HSEsol gives Nb replacing Zr (site 1 of 2) in ordered Hf0.25Zr0.75O2 (I-42m) (site fraction 1/6) a calculated largest gap near EF of 3.079 eV, a calculated gap between the highest occupied and lowest unoccupied levels of 1.948 eV, a total spin moment per cell of 1 μ_B and a maximum local spin moment of 0.851 μ_B. HSE06@PBE predicts that a neutral Al-on-Ga antisite in GaAlSb2 (P-4m2) (32-atom cell) has a calculated largest gap near EF of 1.440 eV and a calculated gap between the highest occupied and lowest unoccupied levels of 1.440 eV. HSE06+D3(BJ) predicts that a two-dimensional structure of CdH2O2 has a calculated largest gap near EF of 3.843 eV and a calculated gap between the highest occupied and lowest unoccupied levels of 3.843 eV. HSE gives C substituting for N in willemite-II Si3N4 (I-43d) (1 in 16) (remark: doubtful) a calculated largest gap near EF of 2.432 eV and a total spin moment per cell of 1 μ_B. Experiment gives undoped Si3N4 (amorphous) a band gap of 5.0 eV (stoichiometric).